r2SCAN run on Hf₂C (10-14) surface (R-3m) finished: work function Φ = 3.72 eV
derived from HSE06, and from the study of doping limits (r²SCAN+rVV10, against HSE06's band edges) run on SnHfS₃ (Pnma) finished: energy span from the hole-doping limit to the electron-doping limit = 1.65 eV
r2SCAN run on P₄O₇S (P-1) finished: bulk modulus = 6 GPa
r2SCAN run on BaPd(NO₂)₄·H₂O (P2₁/c) finished: net spin moment = 0.00 μB per atom
r²SCANh run on Mg₁₆Sn₈Ge₈BiP₃₁ (P1) finished: V/N = 23.7 Å³ per atom
r²SCAN+rVV10 run on SnAg₄Se₅ (I4/m) finished: modulus of rigidity = 25 GPa, Young modulus = 68 GPa
HSE06 run on InCuTeS (Cc), carriers: holes finished: HSE06 hole effective mass along the lightest direction = 0.33 m_e, HSE06 hole effective mass along the heaviest direction = 1.50 m_e, assured hole DOS mass m_dh calculated with the HSE06 hybrid functional = 0.62 m_e, hole Fermi surface complexity factor (HSE06) = 1.0, assured N_v*K* for holes (HSE06) = 1.0, smallest HSE06-calculated vertical energy distance from the hole band to the next band near the VB edge = 0.05 eV
r2SCAN run on Fe2GaAl (Pmmm), (110) surface finished: surface energy σ = 1.73 J/m²